First-principles data

At the r2SCAN+rVV10 level, the etch step (*O)SiF3 + HF(g) → *OH + SiF4(g) (HF breaking the last Si-O back bond, with a neighbouring group of the surface as the proton's relay; once the site has reacted with 2 HF) on α-quartz SiO₂(101̄0) with 7.6 vicinal silanols per nm² (1.31 nm² slab model) (remark: not checked against measurements) shows an adsorption energy E_ads before reaction (negative = exothermic) of -0.66 eV and a reaction energy E_rxn (separated reactants to separated products, best of the sites sampled) of -0.24 eV.